Calculated properties

Formula & Space group & System & Method & Remark & ΔEf [eV atom⁻¹] & experiment \\
\hline
cubic IrRhZnGa & F4̄3m, no. 216 & - & GGA-PBEsol & - & -0.49 & - \\
triclinic ZrS₂IBr & P1̄, no. 2 & free-standing 2D crystal, 1 ML & rev-vdW-DF2 & - & -1.27 & - \\
monoclinic In₃NAsSb & Cm, no. 8 & - & r²SCAN & - & -0.08 & - \\
orthorhombic In₂SnTeO₈ & Cmmm, no. 65 & - & MACE-MPA-0 (machine-learned potential) & - & -1.57 & - \\
SbIn3S6 & P21/m & - & GGA-PBEsol & - & -0.50 & - \\
CdS & P42/mnm & - & HSE & - & -0.76 & CdS (P63mc): formation enthalpy -34.6 kcal/mol (291 K) \\
orthorhombic HfZr₅AlAs₂ & Amm2, no. 38 & - & LAK & doubtful: it includes the strain energy of another functional's geometry & -0.72 & - \\
TaRh3 & R-3m & - & GGA-PBEsol & - & -0.61 & - \\
tetragonal Zr₂TaFe & P4mm, no. 99 & - & LDA & doubtful: it includes the strain energy of another functional's geometry & -0.03 & - \\
monoclinic Sr₂Pd₂Si₃Ge₃ & C2, no. 5 & - & MS-PBEl & doubtful: it includes the strain energy of another functional's geometry & -0.53 & - \\
orthorhombic Ca₂AgGa₅ & Cmcm, no. 63 & - & PET-MAD-S 1.6 (machine-learned potential) & - & -0.44 & - \\
triclinic Bi₄Sb₂S₂Te₇ & P1, no. 1 & free-standing 2D crystal, 1 ML & rVV10 & - & -0.15 & - \\